DFT-HSE06 run on rutile SnO2 in P42/mnm, iridium substituting for tin, lowest-energy structure taken separately for each charge (remark: the supercell may bias an open shell's anisotropy; not checked against measurements) finished: change in formation energy at a hydrostatic volume change of -1.5% (charge +2, Fermi level at the valence band top) = -94 meV, change in formation energy at a hydrostatic volume change of +1.5% (charge +2, Fermi level at the valence band top) = 86 meV, change in formation energy at -2% biaxial strain in the (001) plane (charge +2, Fermi level at the valence band top) = -276 meV, change in formation energy at +2% biaxial strain in the (001) plane (charge +2, Fermi level at the valence band top) = 199 meV, change in formation energy at -1% strain under uniaxial stress along [100] (charge +2, Fermi level at the valence band top) = -31 meV, change in formation energy at +1% strain under uniaxial stress along [100] (charge +2, Fermi level at the valence band top) = 20 meV
PBEsol on rescaled r²SCAN geometries run on TiSi2 in Fddd, free-standing (010) slab, 0.62 nm thick,, at 300 K with current in the [100] direction, ordered nitrogen adatoms on the upper surface at 4.9 per nm², 9 atomic planes, both surfaces ending in silicon and cut 0.72 Å above the nearest underlying titanium plane, axes a, b, c in order of increasing length (remark: not checked against measurements; partly reconstructed from the ideal cut) finished: ballistic conductance per width = 2.60 G₀/nm, ballistic conductance per cross-sectional area = 0.328 ×10¹⁵ S/m², ratio to the bulk's ballistic conductance per area = 0.488, ratio to the bulk's conductivity (at the same constant relaxation time) = 0.215, ratio to the clean film's ballistic conductance (along the same crystal direction) = 0.652
DFT-r2SCAN run on amorphous gallium zinc oxide with an atomic Ga:Zn ratio of 5:1, Ga atom (bonded to 4 O; 2.88 Å from the defect) at interstitial H (charge -1; as H on metal; nearest metals Ga at 1.6 Å, Ga at 1.6 Å, Ga at 2.9 Å, Ga at 3.0 Å and Ga at 3.3 Å) (remark: such values missed their lab check; a learned potential made the glass; usually not the lowest form at this charge; the sign means little, as η is near 1) finished: quadrupole coupling C_Q of ⁷¹Ga = 14.7 MHz, field-gradient asymmetry η = 0.91
HSE06 on r²SCAN geometries run on amorphous oxide with a metal composition of In:Ga:Zn = 1:1:2, O atom (bonded to 1 In, 1 Ga and 2 Zn; 2.49 Å from the defect) at interstitial H (charge -1; as H on metal; nearest metals Ga at 1.7 Å, Zn at 1.8 Å, Zn at 2.3 Å, Ga at 2.4 Å and Ga at 3.5 Å) (remark: such values missed their lab check; a learned potential made the glass; usually not the lowest form at this charge; the sign means little, as η is near 1) finished: quadrupole coupling C_Q of ¹⁷O = 2.21 MHz
HSE06 ΔSCF on r²SCAN geometries run on amorphous oxide with a metal composition of In:Ga:Zn = 1:3:6, O atom (neighbours Ga at 1.81 Å (which has 3 O), Ga at 1.88 Å (4 O), Zn at 1.98 Å (4 O); 2.61 Å from the defect) at an O vacancy holding two H (charge 0; as two H on metals; the missing O was bonded to 2 Ga and 1 Zn; nearest metals Ga at 1.8 Å, Ga at 1.9 Å, Zn at 2.5 Å, Ga at 2.6 Å and Zn at 3.2 Å) (remark: not checked against measurements; a learned potential made the glass) finished: core-level O 1s binding-energy shift (relative to its element's mean in the defect-free film) = 0.29 eV
DFT-PBEsol run on substitutionally doped TiO2 (α-PbO2 prototype, 16 formula units) with Bi occupying 1 of the Ti sites and F occupying 1 of the O sites, most stable configuration found, fully relaxed cell (remark: the same calculation in r2SCAN+rVV10 missed its lab check; the rutile cell can't hold a distortion that may lower it; these methods wrongly put other TiO2 phases below rutile; the α-PbO2-type cell's phonons weren't tested) finished: energy relative to the rutile phase = -27.4 meV per formula unit
rev-vdW-DF2 run on Ni(iPr-dad)2 adsorbed on Ni(111), iPr-dad: 1,4-diisopropyl-1,4-diazabutadiene finished: shortest bond from adsorbate Ni to surface Ni = 2.58 Å
LAK on r²SCAN geometries run on amorphous oxide with a metal composition of In:Ga:Zn = 3:2:1, Ga atom (bonded to 4 O and 1 H; to 4 O without the defect; 1.78 Å from the defect) at an O vacancy holding two H (charge +2; as one H on metal and a hydroxyl; the missing O was bonded to 1 In, 1 Ga and 1 Zn; nearest metals Zn at 1.9 Å, Ga at 1.9 Å, In at 2.3 Å, Ga at 3.3 Å and In at 3.7 Å) (remark: such values missed their lab check; a learned potential made the glass) finished: quadrupole coupling C_Q of ⁷¹Ga = 17.2 MHz
DFT-r2SCAN run on amorphous oxide with a metal composition of In:Ga:Zn = 2:3:1, O atom (bonded to 2 Ga and 2 Zn at 1.91 to 2.13 Å), pristine, quenched model 8 (remark: such values missed their lab check; a learned potential made the glass) finished: quadrupole coupling C_Q of ¹⁷O = 3.63 MHz, field-gradient asymmetry η = 0.79
DFT-r2SCAN run on amorphous Ga-Zn oxide (Ga:Zn = 2:1), O atom (of a hydroxyl; neighbours Ga at 1.86 Å (which has 5 O), Ga at 1.93 Å (5 O); H at 0.994 Å; 0.99 Å from the defect) at interstitial H (charge -1; as a hydroxyl; nearest metals Ga at 2.4 Å, Ga at 2.4 Å, Ga at 2.7 Å, Zn at 2.8 Å and Ga at 3.1 Å) (remark: such values missed their lab check; a learned potential made the glass; metals trap two of the electrons; includes a lasting rearrangement of the glass) finished: quadrupole coupling C_Q of ¹⁷O = 5.97 MHz, field-gradient asymmetry η = 0.74
r²SCAN-D4/SMD//B3LYP-D4 run on aqueous Sn(OH)3-OSn(OH)3 + F⁻ reaction (Sn–O cleavage, SnO2 cluster model), 1 M etchant, 6 more waters treated explicitly, bond from the metal to the incoming group forms first (remark: this method missed its lab check; no saddle was found, so a constrained structure stands in for it; includes the metal's uptake of water; the metal may hold too few waters; forms with a further bridge, which can be much lower, were left out) finished: Gibbs energy of the second transition state relative to the separated reactants (Sn-O breaks, 25 °C) = -107.1 kJ/mol
DFT-PBEsol run on amorphous InGaZnO4 with 6.9 OH per nm², band of the Ga-O stretch of OH bonded to Ga (mixed with the motion of the slab's own bonds; the higher in wavenumber of 2 such; one mode per cell) at the reacting site after the step O-H* + AlMe3 → O-AlMe2* + CH4, 1.2 nm² cell (remark: not checked against measurements; one small patch, and a learned potential made the glass; the product may have lower forms) finished: infrared intensity (per cell, field normal to the surface) = 6.0 km/mol
DFT-r2SCAN run on amorphous oxide with a metal composition of In:Ga:Zn = 1:3:2, O atom (bonded to 1 Ga and 2 Zn; 2.94 Å from the defect) at interstitial H (charge -1; as a hydroxyl; nearest metals Ga at 2.3 Å, Zn at 2.5 Å, Zn at 3.0 Å, In at 3.2 Å and Zn at 3.4 Å) (remark: not checked against measurements; a learned potential made the glass; metals trap two of the electrons, and in HSE06 such forms are almost never as stable as charge +1; without the cell's charged background, about 0.2 eV higher per unit of positive charge; with the core hole its sign may differ) finished: initial-state O 1s binding-energy shift (relative to its element's mean in the defect-free film) = -0.17 eV, initial-state O 1s binding-energy shift (relative to the same atom without the defect) = 0.06 eV
PBEsol with a finer k-mesh on r²SCAN+rVV10 geometries run on FE Hf0.5Zr0.5O2(111) (Pca2_1) between (111)-oriented rhodium plates with no voltage across them, 6 cation planes thick, ordered alloy, fcc Rh strained to fit the film, abrupt single-domain model, polarization counted from cubic fluorite, with 1/2 N added for each outermost cation at its top interface, at the top electrode (remark: the same calculation in r2SCAN+rVV10 missed its lab check; includes any change in the interface's bonding) finished: change in the electron barrier on polarization switching (pointing away from the electrode minus toward it) = 0.29 eV
r²SCAN with HSE06 band edges run on ordered Ga0.25Al0.75P in P-43m, lithium substituting for gallium, ordered phase of the alloy, optimal growth conditions for incorporation, chemical potentials of -1.19 eV (Li) and -0.94 eV (Ga) relative to their elemental references (remark: not checked against measurements) finished: formation energy with Fermi level at valence band top (charge +3) = 2.88 eV, formation energy with Fermi level at valence band top (charge +2) = 3.19 eV, formation energy with Fermi level at valence band top (charge -2) = 4.22 eV, formation energy with Fermi level in mid gap = 1.91 eV
PBEsol (partly with r²SCAN force constants) + T-matrix run on wurtzite ZnO in P63mc, barium substituting for zinc, charge-neutral (remark: not checked against measurements) finished: lowest resonant phonon-scattering frequency (sharp or broad, from the scattering phase shifts) = 1.6 THz
LAK on r²SCAN geometries run on amorphous indium zinc oxide with an atomic In:Zn ratio of 2:1, In atom (bonded to 5 O; 3.34 Å from the defect) at interstitial H (charge -1; as H on metal; nearest metals Zn at 1.6 Å, Zn at 1.7 Å, In at 2.9 Å, In at 3.3 Å and Zn at 3.6 Å) (remark: such values missed their lab check, which had only other elements; a learned potential made the glass; usually not the lowest form at this charge; includes a lasting rearrangement of the glass) finished: quadrupole coupling C_Q of ¹¹⁵In = -280 MHz
PBEsol ΔSCF on HSE06 geometries run on SiO2/Si(110) stack, added F atom (bonded to 1 Si at 1.60 Å; 0.5 Å into the amorphous SiO2 from the interface) at a Si dangling bond (backed by three Si, a centre of the Pb family) with added F (charge 0; 0.1 Å into the Si from the interface) in a stack (remark: atoms' shifts narrowly missed their lab check; one small model of the interface) finished: core-level F 1s binding energy (from the valence band maximum of Si, calibrated to one measured line) = 684.96 eV
rev-vdW-DF2//r²SCAN+rVV10 run on H-terminated GaN(0001) apart from the reaction site, reaction H2O(g) + CH3* → OH* + CH4(g) (exchange with a surface group; the molecule's H atom bonds to the surface group's C atom, and the rest of the molecule stays on the surface) at a surface Ga atom, three-quarters of the surface atoms H-terminated, an adjacent Ga among them, A = 1.05 nm² per cell (remark: not checked against measurements) finished: adsorption energy before reaction (negative if bound) = -1.18 eV, reaction energy (from the separated reactants to the separated products) = -0.56 eV, reaction energy (from the separated reactants to the adsorbed products, before desorption) = -0.83 eV, desorption energy of the gaseous product = 0.27 eV
PBE0-D3(BJ) on r²SCAN+rVV10 geometries run on glassy TiSi2O6, one CO2 molecule, at one cell's bottleneck, in a ring of 3 Ti, 5 Si and 8 O atoms, centred 2.22 Å from the nearest atom of the undisturbed glass, closest contact O to O 2.50 Å (remark: not checked against measurements; a learned potential made the glass; bonds of the glass change; for the intact gas, which may also react with the glass; counted from a lower form of the glass) finished: barrier to permeation (highest point of the easiest path through the glass, relative to the free gas) = 1.26 eV, barrier to diffusion (highest point of the easiest path through the glass, relative to the lowest site) = 1.44 eV
r²SCAN on HSE06 geometries run on alpha-quartz SiO2, hafnium–tin defect pair (Hf_Si–Sn_Si), charge +1, spin 1/2, about C1 symmetry, nucleus: Si with 4 O at 1.60 to 1.62 Å, 4.67 Å from the atom with the most spin (remark: the isotropic part lacks core polarization) finished: isotropic ²⁹Si hyperfine coupling a = 0.69 MHz, axial ²⁹Si hyperfine coupling b (A∥ = a + 2b) = -0.11 MHz
DFT-HSE06 run on beta-Ga2O3 in C2/m, selenium substituting for oxygen, O site surrounded by 3 Ga atoms averaging 1.91 Å away, m_tot(q = +4) = 0 μB, m_tot(q = +3) = 1 μB, q = +4 not in its ground-state configuration (remark: it has rearranged away from the named sites; one charge is never the lowest (negative U); an unsure charge correction; the carrier changes its orbital on the way; the host also self-traps holes; such barriers missed their lab check, and real ones can be far lower) finished: classical capture barrier from the configuration-coordinate curves (hole capture at charge +3) = 0.12 eV, Marcus capture barrier (hole capture at charge +3) = 0.05 eV
PBEsol on rescaled r²SCAN geometries run on additional O atom in a-Ni50Zr50, averaged over cells, most stable site half occupied in equilibrium with ideal triplet O2 gas (remark: not checked against measurements; a site's energy may be too low, if the glass itself settled; a most stable site has a host atom moved to another place, and a lower one may have been missed; a learned potential made the glass) finished: log10 of the gas pressure in bar (25 °C) = -163.7, log10 of the gas pressure in bar (100 °C) = -128.9, log10 of the gas pressure in bar (400 °C) = -67.5
transition-state theory on PBEsol with r²SCAN+rVV10's prefactor run on isolated Co adatom on Ta(110) with 25% Pd in the top layer (remark: not checked against measurements; functionals disagree on its spin; the added element's arrangement is assumed) finished: rate per path of hopping in the easiest direction (25 °C) = 0.091 s⁻¹, rate per path of hopping in the easiest direction (100 °C) = 49 s⁻¹, rate per path of hopping in the easiest direction (250 °C) = 64000 s⁻¹, rate per path of hopping in the easiest direction (400 °C) = 3.4e+06 s⁻¹
non-spin-polarized r²SCAN+rVV10//rev-vdW-DF2 run on reaction Cu(vtms)* → Cu* + vtms* on θ-CuAl2(101), vtms: vinyltrimethylsilane, SiC5H12 (remark: the same calculation in rev-vdW-DF2 missed its lab check; these minima needn't be the lowest) finished: forward barrier from the local minimum just before the transition state = 0.509 eV, reverse barrier from the local minimum just after the transition state = 0.225 eV
DFT-r2SCAN run on TiN in Fm-3m, V_N–P complex, nearest neighbors of P: 6 Ti finished: shortest P-Ti distance = 2.28 Å, distance of P from the nearest ideal N site (a vacated one) = 0.00 Å
r²SCAN+rVV10 run on hydroxylated monoclinic HfO2(-111), with 2.3 terminal OH and 2.3 bridging OH per nm², reaction O-H* + Fe(iPr-amd)2 → O-Fe(iPr-amd)* + HiPr-amd (first ligand exchange; iPr-amd = N,N'-diisopropylacetamidinato), 1.31 nm² cell finished: length of the new Fe-O bond in the product = 1.90 Å
r²SCAN+rVV10 run on GaMe3 adsorbed on Ge(100)-(2×1), with one SH and one H on each dimer, and every SH on the same side of the row, 0.78 intact molecules per nm² (remark: at best metastable, as a reacted form is lower in r2SCAN+rVV10) finished: deformation energy of the surface = 0.12 eV, deformation energy of the adsorbate = 0.14 eV, interaction energy of the deformed adsorbate and surface = -0.90 eV, nonlocal dispersion term of the adsorption energy = -0.30 eV
ωB97M-V//ωB97X-D3(BJ) run on dissociative electron capture by gaseous La(NCO)3 to form the La(NCO)2⁻ anion and neutral NCO (remark: not checked against measurements) finished: thermochemical threshold energy at 0 K = 3.90 eV
binary-encounter-Bethe (BEB) theory on G0W0 levels//ωB97X-D3(BJ) run on gaseous [InBr3]2, name: indium tribromide dimer (remark: this method missed its lab check) finished: peak total electron-impact ionization cross section = 31.6 Å²
DD-RSH-CAM run on cubic Dy2O3, chromium interstitial (remark: a lower state may be missing; a further charge may be stable; this method missed its lab check) finished: highest stable charge = 4 e, lowest stable charge = 0.00 e
DD-RSH-CAM run on molybdenite (MoS2) in P63/mmc, tungsten interstitial (remark: a lower state may be missing; spin-orbit coupling matters here, and is left out; less sure for a partly filled d or f shell; a charge may not be stable; this method missed its lab check) finished: transition level below conduction band (+2/+1) = 0.63 eV, transition level below conduction band (+1/0) = 0.45 eV, transition level below conduction band (0/-1) = 0.22 eV